Computed values

Q: What does hybrid DFT (HSE06) give for AlSiGe2C3N in No. 6?
A: The volume is 11.2 Å^3/atom.

Q: What does vdW-DF2 give for Cr2Ir2C in R-3m?
A: The volume is 12.4 Å^3/atom.